First-principles data

## Ca2Zn6Si3 [P31m], neutral Zn vacancy (4-fold site), 33-atom cell, from the pure elements
GGA-PBEsol results
formation energy: 1.31 eV

## Sc₈As₃Te₄S [R3̄m, No. 166], neutral hydrogen in an interstitial position, pure-element reservoirs, 32-atom supercell
GGA-PBEsol results
formation energy: 0.39 eV

## Ti₂Zr₂MoC₅ [R3m, No. 160], neutral zirconium-on-titanium antisite defect (site 2 of 2), pure-element reservoirs, 40-atom supercell
r²SCAN results
formation energy: 0.04 eV

## Ba₂Mg₄Sn₃Sb [P4̄m2, No. 115], neutral native tin interstitial, pure-element reservoirs, 40-atom supercell
optB88-vdW results
remark: doubtful: it includes the strain energy of another functional's geometry
formation energy: 2.30 eV